Within r²SCAN+U, R-manganese dioxide is found to have a weak ferromagnetic magnetization μ_0M of 0.7 mT. MnPoO3 (Pnma) was studied in r²SCAN+U, where its weak ferromagnetic magnetization μ_0M equals 25.6 mT.